{"compound": "Si2N2O in non-crystalline form", "system": "reaction Si-O + HCl → Si-Cl + H-O of one molecule with one Si-O bond, one site selected for a low-lying transition state and product, d(Si–O) = 1.63 Å, ∠Si–O–Si = 120°, attacked Si with 3 O and 1 N neighbors, leaving O with 2 Si", "method": "transition-state theory on r²SCAN+rVV10", "remark": "not checked against measurements; a learned potential made the glass; the attacked bond doesn't fully break; no tunnelling or back reaction", "pre-exponential factor including the ZPE term at 25 °C (log10 of the value in s⁻¹)": 12.9, "intrinsic rate constant at 400 °C with the molecule in place at the bond (log10 of the value in s⁻¹)": 9.8, "log10 of the reaction rate per bond in s⁻¹ at 400 °C, in equilibrium with the gas at 1 bar": 2.3, "pre-exponential factor including the ZPE term at 400 °C (log10 of the value in s⁻¹)": 12.7, "intrinsic rate constant at 900 °C with the molecule in place at the bond (log10 of the value in s⁻¹)": 10.9, "log10 of the reaction rate per bond in s⁻¹ at 900 °C, in equilibrium with the gas at 1 bar": 3.5}
{"compound": "porous organosilicate glass (SiCOH) with two methyl groups to three Si (modelled as Si27C18O45H54)", "system": "reaction Si-O + HBr → Si-Br + H-O of one molecule with one Si-O bond, at one 1.64 Å bond picked for a low transition state, with the attacked Si bonded to 3 O and 1 C, and the leaving O to 2 Si at an angle of 133° to the bond", "method": "transition-state theory on r²SCAN+rVV10", "remark": "not checked against measurements; the glass is a bond-switching model; rough, as the saddle's unstable mode wasn't resolved; no tunnelling or back reaction", "pre-exponential factor including the ZPE term at 25 °C (log10 of the value in s⁻¹)": 10.8, "intrinsic rate constant at 400 °C with the molecule in place at the bond (log10 of the value in s⁻¹)": 1.8, "log10 of the reaction rate per bond in s⁻¹ at 400 °C, in equilibrium with the gas at 1 bar": -2.4, "pre-exponential factor including the ZPE term at 400 °C (log10 of the value in s⁻¹)": 11.3, "intrinsic rate constant at 900 °C with the molecule in place at the bond (log10 of the value in s⁻¹)": 6.0, "log10 of the reaction rate per bond in s⁻¹ at 900 °C, in equilibrium with the gas at 1 bar": 0.8}
{"compound": "amorphous SiCN:H dielectric whose H atomic fraction is 39% (represented by Si36N22C28H54)", "system": "reaction Si-CH3 + H2O → Si-OH + CH4 of one molecule with one Si-CH3 bond, single site chosen for a low-energy product: bond length 1.85 Å, Si under attack with 2 N and 2 C neighbors, departing C with 3 H and 1 Si neighbors and angles to the bond of 108°, 110° and 114°", "method": "transition-state theory on r²SCAN+rVV10", "remark": "not checked against measurements; the glass is a bond-switching model; no tunnelling or back reaction", "pre-exponential factor including the ZPE term at 900 °C (log10 of the value in s⁻¹)": 11.8}